Computed values

crystal & space group & system & theory & remark & result & expt. \\
\hline
ordered NiGe$_{0.5}$Si$_{0.5}$ & P2$_1$/m & - & r²SCAN & - & magnetic moment 0.00 μB/atom & - \\
BaLa$_2$Sc$_2$Ru$_2$As$_2$O$_5$ & I4/mmm & - & isotropic Eliashberg theory in r²SCAN & - & superconducting temperature by isotropic Eliashberg theory 4.0 K & - \\
yttrium(III) selenide (Y$_2$Se$_3$) & R$\bar{3}$c & - & r²SCAN+rVV10 & - & volume 28.5 Å³/atom & - \\
intermetallic Li$_3$Zn$_2$Sn$_4$ & P6$_3$/mmc & - & r²SCAN & - & mean linear thermal expansion at 300 K in the full quasi-harmonic approximation by r2SCAN 20.4 10⁻⁶/K; share of the positive part of the expansion at 300 K that modes with a negative Grüneisen parameter cancel, by r2SCAN 0.00 %; product of Young's modulus and the square of r2SCAN's mean linear expansion at 300 K 25.8 J/(m³ K²) & - \\
MgIn$_3$ON$_3$ (210) surface & Pmc2$_1$ & - & r²SCAN+rVV10 & - & surface energy 1.52 J/m2 & - \\
NaBaNb$_2$O$_6$ (sodium barium niobium oxide) & Fm$\bar{3}$m & (110) surface & r²SCAN & - & work function 3.15 eV & - \\
higher manganese silicide Mn$_4$Si$_7$ & - & - & HSE & - & theoretical band gap 0.97 eV & band gap 0.6 eV (from intrinsic conduction above 500 C, compositions MnSi1.73 to MnSi1.75) \\
HfBeSi (hafnium beryllium silicide) & P$\bar{6}$m2 & - & r²SCAN+rVV10 & - & plasma frequency along a 2.67 eV; plasma frequency along b 2.67 eV; plasma frequency along c 2.77 eV; highest plasma frequency of any direction 2.77 eV & - \\
Sc$_4$ZrP$_5$ (scandium zirconium phosphide) & P6$_3$/mmc & - & r²SCAN & - & magnetic moment 0.00 μB/atom & - \\
YNb$_3$O$_6$ (yttrium niobium oxide) & P6$_3$22 & - & r²SCAN & without LO-TO splitting & highest zone-center phonon 714 cm-1 & - \\
ZrNb7 & P4/mmm & - & r²SCAN & - & formation energy 0.05 eV/atom & - \\
Sr2CeS4 & Pbam & - & AMSET (on r²SCAN's bands) & - & mobility of electrons in the photodiode 0.2 cm²/(V s); mobility of holes in the photodiode 2.3 cm²/(V s) & - \\